| Compound | Symmetry | System | Theory | Remark | Energy of substitution [eV] |
|---|---|---|---|---|---|
| cubic CaSiO3 perovskite | Pm-3m | tantalum on the calcium site (Ta_Ca), 1 of 8 replaced | N12 | doubtful: the cell's symmetry or starting geometry may have kept it from a lower structure | 9.9 |
| delafossite PtCoO2 | - | niobium on the cobalt site (Nb_Co), 1 of 7 replaced | GGA-PBEsol | doubtful: two programs disagree under PBEsol | -1.9 |
| Ti3Ru8Al5 | I4mm | tin on the aluminum site (Sn_Al) (site 1 of 5), 1 of 10 replaced | PET-OMAD-S (machine-learned potential) | - | 0.8 |
| Zr5Al2Sb | Fmmm | bismuth on the antimony site (Bi_Sb), 1 of 4 replaced | r²SCAN | - | 0.9 |
| Cd2ZnTe3 | Cc | iodine on the tellurium site (I_Te) (site 2 of 3), 1 of 18 replaced | r2SCAN+SOC | doubtful: it includes the strain energy of another functional's geometry | 1.0 |
| CaSc2Pt3 | P4/mmm | nickel on the platinum site (Ni_Pt) (14-fold site), 1 of 12 replaced | DFT-LDA | doubtful: it includes the strain energy of another functional's geometry | 1.5 |
| Ti2Ni | Fd-3m | Pt substituting for Ni, 1 in 8 | r²SCAN | - | -1.5 |
| Ag4TeO4S | P213 | Pb substituting for Ag (3-fold site), 1 in 16 | r2SCAN+rVV10 | - | 0.0 |
| W | Pm-3n | substitutional indium impurity (In_W) (12-fold site), 1 of 32 replaced | MACE-MPA-0 (machine-learned potential) | - | 1.3 |
| ScIrGa | Pnma | Zn substituting for Ga, 1 in 8 | r2SCAN+SOC | doubtful: it includes the strain energy of another functional's geometry | 0.7 |
| HfTiV2Ge2 | I4mm | Ta substituting for V, 1 in 10 | HSE | doubtful: it includes the strain energy of another functional's geometry | 0.2 |
| Pt3Al | Pm-3m | In substituting for Pt, 1 in 24 | HSE | doubtful: it includes the strain energy of another functional's geometry | -0.6 |
| La2RuPt3P4 | P-4m2 | Sc substituting for La, 1 in 8 | rMS-RPBEl | doubtful: it includes the strain energy of another functional's geometry | 1.3 |
| Co2AlSi2 | P-3m1 | Sb substituting for Si, 1 in 18 | DFT-LDA | doubtful: it includes the strain energy of another functional's geometry | 1.7 |
| Ga2Al3As2Sb3 | R3m | Sn substituting for Al (next to 3 As and 1 Sb), 1 in 12 | GGA-PBEsol | - | 0.9 |
| Fe11Si5 | Pm-3m | ruthenium on the iron site (Ru_Fe) (next to 3 Fe and 5 Si), 1 of 22 replaced | r²SCAN | doubtful | -0.8 |
| Ta2Mn3Ge | R-3m | molybdenum on the tantalum site (Mo_Ta), 1 of 8 replaced | optB86b-vdW | doubtful: it includes the strain energy of another functional's geometry | 0.5 |
| MgSc2Co | P4/mmm | hafnium on the scandium site (Hf_Sc), 1 of 16 replaced | HSE | doubtful: it includes the strain energy of another functional's geometry | 0.3 |
| AlB2 | P6/mmm | Cu substituting for Al, 1 in 8 | GGA-PBEsol | - | 0.6 |
| TiMo3S2Te6 | Pm | bismuth on the molybdenum site (Bi_Mo) (next to 2 S and 4 Te), 1 of 6 replaced | rVV10 | - | 2.9 |
| PdGeSe3 | C2/m | chlorine on the selenium site (Cl_Se) (site 1 of 3), 1 of 18 replaced | r²SCAN | doubtful: it includes the strain energy of another functional's geometry | 0.5 |
| PdAu3 | P63/mmc | cobalt on the palladium site (Co_Pd), 1 of 6 replaced | PET-OMat-S (machine-learned potential) | - | 1.2 |
| Cd4HgS4Se | P1 | bismuth on the sulfur site (Bi_S) (site 4 of 4), 1 of 12 replaced | PET-OMat-S (machine-learned potential) | - | 2.0 |
| BaN6 | P21/m | arsenic on the nitrogen site (As_N) (site 5 of 6), 1 of 48 replaced | MACE-MPA-0 (machine-learned potential) | - | 2.7 |